First-principles data

When Cr$_{4}$Si$_{3}$ (R$\bar{3}$, no. 148) (no spin) is calculated with r2SCAN meta-GGA, the average volume per atom is 11.7 Å3/atom.
When Ba3Sr4Hf6V2As2O17 (I4/mmm) is calculated with r2SCAN meta-GGA, the largest atom-resolved magnetic moment is 2.04 μB, the μ$_{0M}$ is 0.00 T, the absolute spin polarisation at the Fermi level is 0.00 % and the energy advantage of parallel spin alignment over the best alternative arrangement is -243 meV per magnetic atom.
We ran r2SCAN meta-GGA on Ir$_{3}$TaO$_{8}$ (Immm, no. 71) (remark: the magnetic order is undecided) and found that its magnetic moment is 0.02 μ_B/atom.
We ran the relaxation of a second structure type (r²SCAN) on LiI (Fm-3m) and found that its DFT band gap of the zinc-blende phase is 5.06 eV.